HSE06 on r2SCAN geometries predicts that 4H-SiC (P63mc) with S on 2.78% of the C sites (1.3×10²¹ cm⁻³) (periodic array of neutral dopants, site beside 4 Si (hexagonal), at the undoped r2SCAN lattice, site symmetry m, no spin-orbit coupling) (remark: not checked against measurements; another form is close in energy, and other methods may prefer it) has a shift of the valence band maximum on doping, referenced to the host atomic cores of -0.064 eV, a spectral weight PKm(k) of the valence band edge state of 98 % and a fraction of the valence band edge state on sulfur of 3.0 %.

r2SCAN+rVV10 gives the etch step (*Si)2(*SiH)Si(OH) + H2O2(g) → (*Si)(*SiH)Si(OH)2 + *Si(OH) (H2O2 breaking the Si-Si back bond) on (100) silicon with a 2×1 dimer reconstruction and every dimer atom singly H-terminated (cell area 1.18 nm²) a Δμ per cell along the outward normal (final minus initial surface, any gaseous product removed) of 0.03 e Å.

HSE06 on r2SCAN geometries gives a struck Ga lattice atom in InGaAs2 (indium gallium arsenide) (CuAu-ordered zinc blende, PKA bonded to 4 As, 144-atom supercell, 0 K, recoil ≈3° off [100], 51° from the nearest bond direction, impact parameter 1.9 Å to the As atom 4.5 Å ahead, single trajectory at E_PKA = 17.2 eV) (remark: not checked against measurements) a maximum potential energy along the trajectory relative to the perfect crystal of 14.09 eV.

LAK on r2SCAN geometries predicts that an O atom (bonded to 4 Zn; 2.84 Å from the defect) at an O vacancy with one H 2.8 Å away (charge -1; as H on metal; the missing O was bonded to 1 Ga and 2 Zn; the metals nearest to the vacant site are Zn at 1.5 Å, Ga at 1.6 Å, Zn at 1.9 Å, Zn at 3.2 Å and Zn at 3.5 Å) in a-GaZnO (Ga:Zn = 1:5) (remark: such values missed their lab check; a learned potential made the glass; metals trap two of the electrons, and in HSE06 such forms are almost never as stable as charge +1; the sign means little, as η is near 1) has a NQCC C_Q for ¹⁷O of -2.06 MHz.

PBEsol on rescaled RPBE geometries predicts that B bound to a monovacancy in nickel (space group Fm-3m, cubic) (ferromagnetic phase) (remark: not checked against measurements) has a log10 of the vacancy concentration per host atom required to trap 50% of the B at 100 °C of -18.4, a log10 of the vacancy concentration per host atom required to trap 50% of the B at 400 °C of -11.1 and a log10 of the vacancy concentration per host atom required to trap 50% of the B at 800 °C of -7.7.

r2SCAN on HSE06 geometries predicts that the N_O–H_i center in alpha-quartz germanium(IV) oxide (space group P3_121, trigonal) (charge +1, spin 1/2, about C1 symmetry, nucleus: O with 2 Ge at 1.73 to 1.75 Å, 2.73 Å from the atom with the most spin) (remark: in a test radical the isotropic part was over 25% off the all-electron value) has a Fermi contact hyperfine coupling a_iso of ¹⁷O of -9.16 MHz and an anisotropic part b of the ¹⁷O hyperfine interaction (A∥ = a_iso + 2b) of -6.57 MHz.

r2SCAN predicts that the Cu_Ga–Si_As center in zinc-blende gallium monoarsenide (space group F-43m, cubic) (q = -1) (remark: such values missed their lab check, which had only other elements; one k-point can split like atoms by about 0.3 eV) has an initial-state EB(defective) − EB(pristine) for Ga 2p, averaged over 2 atoms 3.0 Å from the defect center of -0.54 eV, an initial-state Ga 2p core-level binding energy shift relative to the pristine crystal for an atom 3.1 Å from the defect center of -0.60 eV, an initial-state EB(defective) − EB(pristine) for Ga 2p, averaged over 4 atoms 4.2 Å from the defect center of -0.38 eV, an initial-state EB(defective) − EB(pristine) for Ga 2p, averaged over 2 atoms 4.8 Å from the defect center of -0.12 eV and an initial-state Ga 2p core-level binding energy shift relative to the pristine crystal for an atom 4.9 Å from the defect center of -0.20 eV.

r2SCAN predicts that Ti at the coincidence interface of Rh(111) with Ti(0001) (solute on the most open Rh site, 1.00 nm² per solute atom, 16:13 surface-cell match, 13.9° rotation, Ti strain 1.6% and 1.6%) (remark: not checked against measurements; an idealized interface, with no sites tried inside the Ti) has an energy change on moving the solute from a substitutional site in bulk Rh to the segregation site of 1.55 eV.

HSE06 on r2SCAN geometries gives a Zn atom (bonded to 4 O; 3.82 Å from the defect) at interstitial H (charge -1; as a hydroxyl; nearest metals Zn at 2.5 Å, Zn at 2.6 Å, In at 2.7 Å, In at 2.8 Å and In at 2.9 Å) in a-InZnO (In:Zn = 2:1) (remark: such values missed their lab check; a learned potential made the glass; metals trap two of the electrons, and in HSE06 such forms are almost never as stable as charge +1; includes a lasting rearrangement of the glass) a ⁶⁷Zn quadrupole coupling C_Q (eQV_zz/h) of -24.4 MHz.

r2SCAN+rVV10 predicts that a gain peak (mostly the O-H stretch of weakly hydrogen-bonded OH bonded to Hf) in the infrared difference spectrum (after less before, reacting groups only, field normal to the surface, 20 cm-1 line width) of the step O-H* + RuCp2 → O-Ru(C5H5)* + CpH on hydroxylated monoclinic HfO2(-111) slab carrying 2.3 bridging and 2.3 terminal OH groups per square nanometer (1.3 nm² surface cell) (remark: not checked against measurements; the product may have lower forms) has a per-cell gain in infrared absorption intensity, given as that of one equally tall line of 6.9 km/mol.

HISS + transition-state theory with a kT/h prefactor gives a Si dangling bond back-bonded to two Si atoms and one O atom near the interface of a Si(001)/SiO2/La-doped HfO2 stack (0.5 Å into the Si from interface 1, the upper (001) face of Si against SiO2, total charge +1, reaction: Si-H → bare Si + H in a nearby bond) (remark: one path at one site in one model; the same calculation in HSE06 missed its lab check) a log10(k_rev/s⁻¹) with zero-point energy correction at 125 °C of 5.1 and a log10(k_rev/s⁻¹) with zero-point energy correction at 400 °C of 8.5.

HISS predicts that an O vacancy plus added NH near the interface between amorphous HfO2 and the amorphous In2O3 beneath it (0.6 Å into the a-In2O3 from interface 1) (remark: one site in one model; a lower state of another sort isn't counted; a lower structure may be missing; the passivant doesn't stay bonded at the defect; includes a wider rearrangement of the stack; not checked against measurements) has a NH binding energy referenced to the free radical (EF at the valence band edge EV of amorphous In2O3, positive if favorable) of 10.29 eV.

B3LYP-D4/C-PCM gives the second transition state in the aqueous cleavage of the Si-Si bond of SiH2(NH2)-SiH3 (a cluster model of silicon-rich nitride) by water (3 further explicit waters, in pure water, associative path; at this point: Si-Si breaks) a d(Si–Si) for the bond to the leaving group of 3.666 Å and a magnitude of the imaginary frequency ν‡ of 54 cm⁻¹.

optB88-vdW//rev-vdW-DF2 gives an adlayer of RhCp on Rh(100) (1.16 nm² cell) (remark: not checked against measurements) an average formation energy per adsorbed species at 0.9 per square nanometre, referred to solid rhodium and the gases CH4 and H2 of 4.48 eV, an average formation energy per adsorbed species at 1.7 per square nanometre, referred to solid rhodium and the gases CH4 and H2 of 4.41 eV, an average formation energy per adsorbed species at 2.6 per square nanometre, referred to solid rhodium and the gases CH4 and H2 of 4.56 eV and an average formation energy per adsorbed species at 3.4 per square nanometre, referred to solid rhodium and the gases CH4 and H2 of 4.53 eV.

HSE06 predicts that Al_C at a C dangling-bond site backed by three Si atoms near the SiO2/4H-SiC{0001} interface (0.9 Å deep in 4H-SiC, interface 2, C-face (000-1) 4H-SiC/SiO2) (remark: one site in one model; its depth differs with its charge; this method missed its lab check) has a 0/-1 CTL referenced to the 4H-SiC VBM of 2.67 eV.

ωB97M-V/SMD//B3LYP-D4 gives Si–Ge bond cleavage in Si(OH)3-GeH3 (SiGe cluster model) by OH⁻ and N(CH3)4⁺ in aqueous solution (with 3 extra water molecules treated explicitly, 1 mol L⁻¹ preassembled etchant, via an associative pathway) (remark: this method missed its lab check) a Gibbs free energy change from the separated reactants to the product complex at 25 °C of -114.6 kJ/mol.

PBEsol on r2SCAN geometries gives Nb_i in tantalum diboride (space group P6/mmm, hexagonal) (remark: not checked against measurements; it pushes an atom of Ta off its site) a solution energy of Nb relative to bulk Nb of 11.50 eV.

r2SCAN+rVV10 predicts that 6-layer WSe2 stacked AbA BcB AbA CaC AbA BcB from bottom to top (atomic planes listed from the bottom, A/B/C for anions and a/b/c for cations) (remark: not checked against measurements) has a layer-projected weight of the conduction band minimum (CBM) on layer 5 from the bottom of 20 % and a layer-projected weight of the conduction band minimum (CBM) on layer 6 from the bottom of 5 %.

r2SCAN+rVV10//rev-vdW-DF2 gives CH3CH2I(ads) → CH2CH2I(ads) + H(ads) on Ru(0001) at a CO precoverage of 9.8 nm⁻² (supercell area of 1.02 nm²) (remark: the same calculation in rev-vdW-DF2 missed its lab check on clean surfaces' barriers; an adsorbed state may be short-lived; only an estimate, as no saddle converged; further bonds break past the saddle) an activation energy of the reverse reaction from the separately adsorbed products of 0.42 eV.

r2SCAN+rVV10 gives SiH3(NiPr2) adsorbed on the clean Pd(111) surface (molecular adsorbate, areal density 0.95 nm⁻²) (remark: at best metastable, as a reacted form is lower in r2SCAN+rVV10) a shortest bond from adsorbate H to surface Pd of 2.22 Å, a largest Δd(C-H) on adsorption of 0.017 Å and a largest Δd(Si-H) on adsorption of -0.011 Å.

HSE06-D3(BJ)//r2SCAN+rVV10 predicts that the ligand transfer F* + SiI(CH3)3 → I* + SiF(CH3)3, which hands I to a top Zn atom (originally bonded to 4 F and 1 O) on fluorinated wurtzite ZnO(10-10) with 11.9 F/nm² (1.34 nm² supercell) (remark: not checked against measurements; the surface is metastable, as it has a lower form) has an adsorption energy of the unreacted molecule (negative = exothermic) of -0.73 eV, a ΔEr from isolated reactants to desorbed products of -1.38 eV, a ΔE_rxn (separated reactants → adsorbed products, before desorption) of -1.93 eV and a desorption energy of the product molecule of 0.55 eV.

harmonic transition-state theory on r2SCAN+rVV10//rev-vdW-DF2 gives the reaction CH3CH(CH3)OH* → CH3CH(CH3)O* + H* on Mo(110) precovered with 10.7 CO per nm² (1.12 nm² cell) (remark: the same calculation in rev-vdW-DF2 missed its lab check on clean surfaces' barriers; may be too fast, as any rise to the separated fragments isn't counted) a log10 of the forward rate coefficient in s⁻¹ at 200 °C of 5.1, a log10 of the forward rate coefficient in s⁻¹ at 300 °C of 6.0, a log10 of the forward rate coefficient in s⁻¹ at 400 °C of 6.7 and a base-10 logarithm of the reaction probability per incident gas molecule at 300 °C, if not blocked by the layer of -7.7.

ωB97M-V/SMD//B3LYP-D4 with 12 explicit outer waters predicts that the aqueous equilibrium [Ca(C2HO4)(H2O)6]⁺ ⇌ [Ca(C2O4)(H2O)6] + H⁺ (ligand, in any protonation state: oxalate) (remark: this method missed its lab check; the method's mean absolute error on like measurements is 1.6 log units) has an ionisation constant pKa at 25 °C of 2.3 and a ΔG°_rxn(25 °C) of 13.1 kJ/mol.

HISS gives Pd_In in cubic indium monophosphide (space group F-43m, cubic) (total spin moment of 2 μB in the -1 charge state and 1 μB in the -2 charge state) (remark: the spin is unsure; such values missed their lab check) a luminescence band width at 0 K for capture of a hole by the defect with charge -2 of 0.13 eV.

r2SCAN gives Cu_Zr in zircon-type ZrSiO4 a nearest-neighbour distance dNN of Cu (neighbour: O), charge -3 of 2.17 Å and a magnitude of the Cu displacement from its lattice site for defect charge -3 of 0.01 Å.

scalar-relativistic CCSD(T) gives the isolated neutral Tc–Re diatomic system (pair energy minus the sum of the isolated-atom energies, lowest state found) (remark: not checked against measurements; lacks spin-orbit coupling, which matters here) an interaction energy ΔE_int at 1.3 Å of 46.26 eV, an interaction energy ΔE_int at 1.4 Å of 25.53 eV, an interaction energy ΔE_int at 1.5 Å of 13.00 eV, an interaction energy ΔE_int at 1.8 Å of -0.660 eV and an interaction energy ΔE_int at 2 Å of -1.780 eV.

PBEsol ΔSCF on r2SCAN+rVV10 geometries predicts that a Si atom (in a molecule with no bond to the surface; bonded to N and 3 C; one of 2 alike) of intact adsorbed SiMe3(NHSiMe3) on hydroxylated α-Al2O3(0001) termination with 15.3 μ-OH/nm² (at a coverage of 0.73/nm²) (remark: its lab check passed, but had no case like this) has a BE(Si 2p3/2) relative to E_vac of the surface prior to adsorption (single-line experimental calibration) of 104.89 eV.

r2SCAN+rVV10 gives H/Au(100) (single adatom) a nearest-neighbor Au distance at the lowest-energy site of 1.76 Å, an adsorption height at the most stable site, measured from the clean surface's topmost atom of 1.00 Å, a q_Bader at the most stable adsorption site of -0.06 e and an unsigned Hirshfeld spin moment of the adatom in its ground-state adsorption site of 0.00 Bohr magnetons.

HSE06 on r2SCAN geometries predicts that an O atom (neighbours Ga at 1.83 Å (which has 4 O), In at 2.18 Å (6 O), In at 2.21 Å (6 O); 3.71 Å from the defect) at an O vacancy with one H 2.3 Å away (charge -1; as H on metal; the missing O was bonded to 1 In and 2 Ga; the metals nearest to the vacant site are Ga at 1.5 Å, Zn at 1.6 Å, Zn at 2.3 Å, Ga at 2.5 Å and Ga at 3.0 Å) in InGaZnO4 (amorphous) (remark: such values missed their lab check; a learned potential made the glass; metals trap two of the electrons, and in HSE06 such forms are almost never as stable as charge +1) has a NQCC C_Q for ¹⁷O of 5.05 MHz and an electric field gradient asymmetry parameter of 0.42.

r2SCAN molecular dynamics predicts that one impact of a neutral 35 eV Ar atom on bare MgO(100) (incident along the normal, aimed at a point 0.1 Å from the highest atom, which is O, on a line that passes 0.09 Å from O at the top and 0.10 Å from Mg 2.1 Å below the top, slab at 0 K, depths below the host's highest atom, negative above it) (remark: one trajectory, not a mean) has an instantaneous depth of the bombarding particle 48.2 fs into the trajectory of -0.42 Å, an instantaneous depth of the bombarding particle 78.8 fs into the trajectory of -0.97 Å, an instantaneous depth of the bombarding particle 99.1 fs into the trajectory of -1.57 Å, an instantaneous depth of the bombarding particle 116.6 fs into the trajectory of -2.26 Å, an instantaneous depth of the bombarding particle 142.9 fs into the trajectory of -3.54 Å and an instantaneous depth of the bombarding particle 155.7 fs into the trajectory of -4.18 Å.

RPBE//rev-vdW-DF2 predicts that CH3N(CH3)CH2CH2NCH2 adsorbed on Co/Si-terminated CoSi2(110) (remark: the same calculation in rev-vdW-DF2 missed its lab check on binding energies) has a ΔG_ads (harmonic approximation, 200 °C, 10 Pa) of 0.63 eV, a ΔG_ads (harmonic approximation, 300 °C, 10 Pa) of 0.96 eV and a ΔG_ads (harmonic approximation, 400 °C, 10 Pa) of 1.28 eV.

r2SCAN gives Ta substituting for Si at the Σ5 (310)[001] symmetric tilt grain boundary in fluorite NiSi2 (most stable site, one solute atom per 0.92 nm²) a nearest Si neighbour distance from the Ta solute of 2.48 Å, a nearest Ni neighbour distance from the Ta solute of 2.68 Å, an atoms-in-molecules (AIM) charge of the Ta solute atom of 1.10 e and a V_Voronoi of the Ta solute of 13.5 Å^3.